Simulation summary

1. amorphous SiO2 with 4.1 OH per nm², bis(cyclopentadienyl)dihydridomolybdenum adsorbed on a full inhibitor layer of bis(dimethylamino)dimethylsilane (bound by SiMe2(NMe2)2 + H* → SiC4H12N* + C2H7N; 2.1 per nm²), 1.45 nm² cell, gas at 10 Pa: transition-state theory on rev-vdW-DF2//r2SCAN+rVV10 (remark: not checked against measurements; one patch of a glass that a learned potential made; the slab has a lower form; with estimated vibrations) log10 of the equilibrium fractional coverage by the intact molecule at 250 °C, ignoring reactions -6.6
2. amorphous InGaZnO4 (a-InGaZnO4), O atom (bonded to 1 In and 2 Ga; 3.68 Å from the defect) at interstitial H (charge +1; as a hydroxyl; nearest metals Ga at 2.6 Å, In at 2.6 Å, Zn at 2.6 Å, Zn at 2.9 Å and Ga at 3.2 Å): r2SCAN (remark: not checked against measurements; a learned potential made the glass; includes a lasting rearrangement of the glass; without the cell's charged background, about 0.2 eV higher per unit of positive charge; with the core hole its sign may differ) O 1s binding energy shift in the initial-state approximation, relative to the O mean in the pristine film -0.29 eV, initial-state ΔBE(O 1s) vs. the same atom without the defect -0.18 eV